1. Al1 Bi2 Ga3 P2 (space group C2): B3LYP (remark: doubtful: it includes the strain energy of another functional's geometry) energy of mixing from Al2PBi and Ga2PBi in the I-42d structure 1.418 meV/atom